According to PBE+U, FeGa8Gd2Li2 (I4/mmm, no. 139) has a heat of formation of -0.32 eV atom⁻¹.
According to LAK, P2S5 (Fdd2, no. 43) (remark: doubtful: it includes the strain energy of another functional's geometry) has a heat of formation of -0.16 eV atom⁻¹. In the lab, P4S10 (P-1) shows a formation enthalpy of -309 kJ/mol (298 K).
At the PBE level, SnGa2O4 (Ama2) shows a heat of formation of -1.58 eV atom⁻¹.
At the PET-OMat-S (machine-learned potential) level, SrAlSn (P-6m2) shows a heat of formation of -0.40 eV atom⁻¹.
According to PET-OMat-S (machine-learned potential), FeHfPdSi2 (I-4m2, no. 119) has a heat of formation of -0.61 eV atom⁻¹.
At the r2SCAN level, K2SnCSiO7 (P21/m) (remark: doubtful: it includes the strain energy of another functional's geometry) shows a heat of formation of -2.18 eV atom⁻¹.
At the PBE level, InGaAl2Sb4 (Pmm2) (remark: doubtful: it includes the strain energy of another functional's geometry) shows a heat of formation of -0.14 eV atom⁻¹.
At the PET-OMat-S (machine-learned potential) level, Au2InSb (P21/m) shows a heat of formation of -0.13 eV atom⁻¹.
According to PBE+U, zircon O4TbV has a heat of formation of -3.21 eV atom⁻¹.
At the LAK level, LaO6ScY2 (P3m1, no. 156) (remark: doubtful: it includes the strain energy of another functional's geometry) shows a heat of formation of -3.76 eV atom⁻¹.
At the PBEsol level, Ba2Mn2Bi2O (P63/mmc) (remark: not the ground state) shows a heat of formation of -0.83 eV atom⁻¹.
According to SevenNet-0+D3(BJ) (machine-learned potential), Lu2AsPO8 (I-4m2) has a heat of formation of -2.83 eV atom⁻¹.
According to r²SCAN+rVV10, PbSe4W (P2/m, no. 10) (remark: doubtful: it includes the strain energy of another functional's geometry) has a heat of formation of -0.29 eV atom⁻¹.
According to LDA, Al3AsP2 (P3m1, no. 156) has a heat of formation of -0.58 eV atom⁻¹.
At the PBEsol level, Co2Ni3Si10 (I4/mmm, no. 139) shows a heat of formation of -0.54 eV atom⁻¹.
According to PET-OMAD-S (machine-learned potential), Sc3C2Cl (P-3m1) has a heat of formation of -1.07 eV atom⁻¹.
At the r2SCAN level, Mg3SeTe2 (Imm2, no. 44) shows a heat of formation of -1.18 eV atom⁻¹.
According to rev-vdW-DF2, CSn6 (P-31c, no. 163) has a heat of formation of 0.43 eV atom⁻¹.
According to PW91, Cs2LiInCl6 (P4/mmm) (remark: doubtful: it includes the strain energy of another functional's geometry) has a heat of formation of -1.63 eV atom⁻¹.
According to r²SCAN+rVV10, AlTa (Cmmm, no. 65) (remark: doubtful: it includes the strain energy of another functional's geometry) has a heat of formation of -0.25 eV atom⁻¹. As measured, AlTa (phase not stated) has a formation enthalpy of -19.2 kcal/mol, or -0.416 eV/atom (298 K).
At the optB88-vdW level, I4Zr (P2/c, no. 13) shows a heat of formation of -1.39 eV atom⁻¹. Experiment gives I4Zr (phase not stated) a formation enthalpy of -481.6 kJ/mol (298 K).
According to AM05, TiCoPt3Si10 (R3m) (remark: doubtful: it includes the strain energy of another functional's geometry) has a heat of formation of -0.47 eV atom⁻¹.
According to PBEsol, V2WMoTe8 (Pmm2) (remark: doubtful: it includes the strain energy of another functional's geometry) has a heat of formation of -0.18 eV atom⁻¹.
At the PBE+rVV10L level, HfPtSe4 (P2/m) (remark: doubtful: it includes the strain energy of another functional's geometry) shows a heat of formation of -0.76 eV atom⁻¹.